Calculated properties

HSE06 on r²SCAN geometries gives a Zn atom (bonded to 5 O; 3.44 Å from the defect) at an O vacancy holding one H (charge -1; as H on metal; the missing O was bonded to 3 Ga; nearest metals Ga at 1.8 Å, Ga at 2.4 Å, Ga at 2.5 Å, Ga at 2.6 Å and Zn at 3.0 Å) in amorphous gallium-zinc oxide (2:1 Ga:Zn) (remark: such values missed their lab check; a learned potential made the glass; metals trap two of the electrons, and in HSE06 such forms are almost never as stable as charge +1) an electric quadrupole interaction constant C_Q(⁶⁷Zn) of 27.7 MHz.
ωB97M-V//ωB97X-D3(BJ) gives the gas-phase dissociative electron attachment e⁻ + BCl2(dmp) → BCl2 + dmp⁻ (dmp: 3-dimethylaminopropyl) (remark: not checked against measurements) a thermodynamic threshold energy at 0 K of 5.47 eV.
r²SCAN+rVV10 predicts that the etch step (*Ge)2SiCl2 → the surface without it + SiCl2(g) (SiCl2 leaving; once the site has reacted with 1 Cl2; Ge in place of three of the site's Si neighbours) on Si(100) 2×1 with both atoms of every dimer bearing one Cl (1.18 nm² surface cell) (remark: this method missed its lab check on barriers; includes the strain of a crowded layer; the saddle may be that of another motion) has an energy barrier of 1.11 eV, a reverse reaction barrier with the products still adsorbed of 0.04 eV and an effective activation energy E$_{a}$,eff (largest uphill climb from any state to a later one, desorption included) of 1.33 eV.
ωB97X-D3(BJ) gives the reactant complex of the gas-phase ligand exchange Ir(EtCp)(cod) + Al(CH3)3 → Ir(CH3)(cod) + Al(EtCp)(CH3)2 (singlet; cod: 1,5-cyclooctadiene) a S − S(separated reactants) at 298 K and 1 bar of -184.4 J/(mol K), a r(C–Al) for the extra bond linking the two reactants of 2.62 Å, a Mayer bond order of the extra carbon–aluminum bond connecting the two reactant fragments of 0.17 and a sum of Hirshfeld atomic charges Σq over the fragment from reactant 1 of 0.19 e.
r2SCAN meta-GGA gives an In atom (bonded to 6 O; to 5 O without the defect; 3.98 Å from the defect) at an O vacancy (charge +2; the missing O was bonded to 2 Ga and 1 Zn; nearest metals Ga at 2.1 Å, Ga at 2.7 Å, Zn at 2.7 Å, Ga at 3.4 Å and Zn at 3.9 Å) in a-InGaZnO$_{4}$ obtained at a quenching rate of 270 K ps⁻¹ (remark: not checked against measurements; a learned potential made the glass; without the cell's charged background, about 0.2 eV higher per unit of positive charge; with the core hole its sign may differ) a ΔE$_{B}$(In 1s, initial state) with respect to the pristine-film In average of -0.24 eV and an initial-state In 1s core-level shift (CLS) from the same atom's binding energy in the pristine structure of -0.19 eV.
PBE0-D3(BJ)//ωB97X-D3(BJ) predicts that BCl$_{3}$ + CH$_{3}$OH → BCl$_{2}$OCH$_{3}$ + HCl (gas-phase protonolysis) (remark: the same calculation in ωB97M-V missed its lab check on activation energies) has an enthalpy of the singlet transition state relative to the separated reactants at 298 K of 14.2 kJ mol⁻¹.
HSE06 ΔSCF on r²SCAN geometries predicts that a Zn atom (neighbours O at 1.88, 1.90 and 1.90 Å; nearest metal Zn at 2.90 Å; 2.54 Å from the defect) at an O vacancy (charge +2; the missing O was bonded to 2 In and 2 Zn; nearest metals In at 2.4 Å, Zn at 2.5 Å, Zn at 2.5 Å, In at 2.7 Å and Zn at 3.0 Å) in amorphous In-Ga-Zn oxide (In:Ga:Zn = 5:1:3) (remark: not checked against measurements; a learned potential made the glass; without the cell's charged background, about 0.2 eV higher per unit of positive charge) has a Zn 2p core-level binding energy shift relative to the Zn average in the defect-free film of 0.88 eV.
ωB97M-V//ωB97X-D3(BJ) gives gaseous [CuF]2 (name: copper monofluoride dimer) (remark: the double hybrid and the other functionals disagree) a vertical ionisation energy (VIE) of 9.28 eV.